Simulation summary

## ditantalum boride in I4/mcm, #140
GGA-PBE results
shear modulus: 178 GPa
Young's modulus: 432 GPa